First-principles data

Q: What does r2SCAN+rVV10 shifted to the HSE06 gap give for Na2Pd(OH)6 in P-3, trigonal?
A: The onset of direct absorption at 1 per μm is 4.23 eV, the calculated onset above band gap is 0.32 eV, the onset of direct absorption at 10 per μm is 4.46 eV, the direct absorption at 589 nm is 0.00 per μm and the efficiency of an ideal solar cell 0.5 μm thick by direct absorption is 0.0 %.

Task: estimate the r2SCAN shifted to the HSE06 gap result for MgTeO4 in Cmmm, orthorhombic.
Answer: onset of direct absorption at 1 per μm 3.59 eV, calculated onset above band gap 0.82 eV, onset of direct absorption at 10 per μm 4.72 eV, direct absorption at 589 nm 0.00 per μm and efficiency of an ideal solar cell 0.5 μm thick by direct absorption 1.0 %

Q: What does r2SCAN shifted to the HSE06 gap give for ammonium lanthanum sulfate in P2_1/m, monoclinic?
A: The onset of direct absorption at 1 per μm is 7.65 eV, the calculated onset above band gap is 0.15 eV, the onset of direct absorption at 10 per μm is 7.72 eV, the direct absorption at 589 nm is 0.00 per μm and the efficiency of an ideal solar cell 0.5 μm thick by direct absorption is 0.0 %.

Task: estimate the r2SCAN+U shifted to the HSE06 gap result for zinc chromium vanadium oxide (ZnCrVO4) in Imma, orthorhombic.
Answer: onset of direct absorption at 1 per μm 2.93 eV, calculated onset above band gap 0.37 eV, onset of direct absorption at 10 per μm 2.97 eV, direct absorption at 589 nm 0.00 per μm and efficiency of an ideal solar cell 0.5 μm thick by direct absorption 4.3 %

Q: What does r2SCAN shifted to the HSE06 gap give for SrTeO4 in C2/c?
A: The onset of direct absorption at 1 per μm is 3.66 eV, the calculated onset above band gap is 0.25 eV, the onset of direct absorption at 10 per μm is 4.89 eV, the direct absorption at 589 nm is 0.00 per μm and the efficiency of an ideal solar cell 0.5 μm thick by direct absorption is 0.7 %.

Q: What does r2SCAN+rVV10 shifted to the HSE06 gap give for C10H16O5 in P2_1, monoclinic?
A: The onset of direct absorption at 1 per μm is 5.88 eV, the calculated onset above band gap is 0.01 eV, the onset of direct absorption at 10 per μm is 5.89 eV, the direct absorption at 589 nm is 0.00 per μm and the efficiency of an ideal solar cell 0.5 μm thick by direct absorption is 0.0 %.

Task: estimate the r2SCAN+U shifted to the HSE06 gap result for Fe2Si2O7 in P2_1/c, monoclinic.
Answer: onset of direct absorption at 1 per μm 4.31 eV, calculated onset above band gap 0.08 eV, onset of direct absorption at 10 per μm 4.54 eV, direct absorption at 589 nm 0.00 per μm and efficiency of an ideal solar cell 0.5 μm thick by direct absorption 0.0 %

Q: What does r2SCAN shifted to the HSE06 gap give for Sr3Ca2Si2N6 in C2/c, monoclinic?
A: The onset of direct absorption at 1 per μm is 3.48 eV, the calculated onset above band gap is 0.61 eV, the onset of direct absorption at 10 per μm is 4.01 eV, the direct absorption at 589 nm is 0.00 per μm and the efficiency of an ideal solar cell 0.5 μm thick by direct absorption is 1.2 %.

Q: What does r2SCAN shifted to the HSE06 gap give for Mg2ScO2(BO3) in Pbam, orthorhombic?
A: The onset of direct absorption at 1 per μm is 6.65 eV, the calculated onset above band gap is 0.05 eV, the onset of direct absorption at 10 per μm is 6.96 eV, the direct absorption at 589 nm is 0.00 per μm and the efficiency of an ideal solar cell 0.5 μm thick by direct absorption is 0.0 %.

Q: What does r2SCAN+rVV10 shifted to the HSE06 gap give for C14H6K2O18Tb2 in P-1, triclinic (remark: 4f levels left out)?
A: The onset of direct absorption at 1 per μm is 4.53 eV, the calculated onset above band gap is 0.01 eV, the onset of direct absorption at 10 per μm is 5.05 eV, the direct absorption at 589 nm is 0.00 per μm and the efficiency of an ideal solar cell 0.5 μm thick by direct absorption is 0.0 %.

Task: estimate the r2SCAN shifted to the HSE06 gap result for Bi2ClF5 in Immm, orthorhombic.
Answer: onset of direct absorption at 1 per μm 5.25 eV, calculated onset above band gap 0.26 eV, onset of direct absorption at 10 per μm 5.35 eV, direct absorption at 589 nm 0.00 per μm and efficiency of an ideal solar cell 0.5 μm thick by direct absorption 0.0 %

Q: What does r2SCAN shifted to the HSE06 gap give for indium zirconium fluoride (InZr3F15) in R-3c, rhombohedral?
A: The onset of direct absorption at 1 per μm is 7.99 eV, the calculated onset above band gap is 0.04 eV, the onset of direct absorption at 10 per μm is 8.31 eV, the direct absorption at 589 nm is 0.00 per μm and the efficiency of an ideal solar cell 0.5 μm thick by direct absorption is 0.0 %.